DFT results

- Fe4VZr5 [#123]: r²SCAN magnetisation 0.00 T, spin polarisation at Fermi level -16 %